Computed values

| compound | symmetry | case | method | result |
|---|---|---|---|---|
| Ba5Ga2Al3Sn | P-6m2 | Cd substituting for Ga, 25% Cd | MS-B86bl | DOS near E_F (about ±0.4 eV) 0.402 states/eV per atom |
| monoclinic Ag6Al5 | Cm | neutral Ag vacancy (V(Ag)) (site 1 of 6), 33-atom cell | HSE | DOS near E_F (about ±0.4 eV) 0.273 states/eV per atom |
| hexagonal Zr4C2SbAs | P-6m2 | Zn incorporated on the As sublattice (Zn(As)), 1 in 4 | GGA-PBEsol | DOS near E_F (about ±0.4 eV) 0.492 states/eV per atom |
| monoclinic ScTa2Fe9 | C2/m | - | GGA-PBEsol | DOS near E_F (about ±0.4 eV) 1.166 states/eV per atom; spin polarisation in the vicinity of the Fermi level -9.60 %; highest spin moment of any atom 1.755 μB |
| orthorhombic La5Ir2Sb | Fmmm | Pb incorporated on the Sb sublattice (Pb(Sb)), 1 in 4 | GGA-PBEsol | DOS near E_F (about ±0.4 eV) 0.930 states/eV per atom |
| monoclinic Ba8AuIn2 | C2/m | - | HSE12s | DOS near E_F (about ±0.4 eV) 0.857 states/eV per atom |
| TiRhCu4 | F-43m | neutral Ti-on-Rh antisite, 24-atom cell | HSE | DOS near E_F (about ±0.4 eV) 0.542 states/eV per atom |
| trigonal La2Au6Al | P-3m1 | - | GGA-PBEsol | DOS near E_F (about ±0.4 eV) 0.470 states/eV per atom |